DFT results

formula & space group & theory & result \\
\hline
FeCo$_{3}$ & No. 71 & r2SCAN & enthalpy of formation -0.10 eV/atom \\
Ca$_{2}$IrSi$_{2}$ & No. 127 & r2SCAN & unscreened Drude ħω_p 3.02 eV; lowest principal unscreened plasma frequency 2.01 eV; lowest volume plasmon energy E$_{p}$ 15.05 eV; solar absorptance of an opaque sample 56 %; visible transmittance T$_{vis}$ at a film thickness of 10 nm 33 %; hyperbolic window width 0.00 eV \\
CePtAl5 & P4/mmm & r2SCAN & intensity reflection coefficient at 450 nm 50 %; intensity reflection coefficient at 550 nm 53 %; intensity reflection coefficient at 633 nm 58 %; intensity reflection coefficient at 650 nm 57 % \\
Mg$_{2}$Al$_{3}$VS$_{8}$ & No. 166 & r2SCAN & ab-plane hole mass 8.0 m_e; hole effective mass along the c axis 14 m_e \\
Cs$_{2}$VI$_{4}$Br$_{2}$ & No. 2 & r2SCAN+U+rVV10 & cell volume per atom 38.5 Å^3/atom \\
KFe(CO$_{3}$)(PO$_{4}$) & No. 4 & HSE06 & magnitude of the largest Fe magnetic moment within atomic spheres 3.87 μB; magnitude of the largest O magnetic moment within atomic spheres 0.17 μB \\
Mn6O7F5 & P1 & HSE06 & magnitude of the largest Mn magnetic moment within atomic spheres 3.36 μB \\
Ba$_{2}$Pd$_{6}$GaSb & No. 166 & r2SCAN & interband ε$_{2}$ at 0.5 eV 24; interband ε$_{2}$ at 0.75 eV 32; interband ε$_{2}$ at 1 eV 40; interband ε$_{2}$ at 1.25 eV 24; interband ε$_{2}$ at 1.5 eV 20; interband ε$_{2}$ at 2 eV 17 \\
SrLa$_{4}$Se$_{5}$ & No. 12 & r2SCAN+rVV10 & C$_{46}$ -21.9 GPa \\
SrZnOTe & No. 62 & r2SCAN & Bader partial charge averaged over Sr sites 1.54 e; Bader partial charge averaged over Zn sites 0.96 e; Bader partial charge averaged over O sites -1.36 e; Bader partial charge averaged over Te sites -1.14 e \\
FrMnF$_{4}$·2H$_{2}$O & No. 15 & r2SCAN+U & average Bader volume of Fr 40.1 Å^3; average Bader volume of Mn 7.8 Å^3; average Bader volume of O 18.6 Å^3; average Bader volume of H 1.7 Å^3; average Bader volume of F 16.2 Å^3 \\
C$_{8}$H$_{4}$ClNO$_{2}$ & No. 33 & r2SCAN+rVV10 & electron effective mass m$_{e}$* along the c direction 1.0 m_e; conduction-band effective mass along b 5.2 m_e \\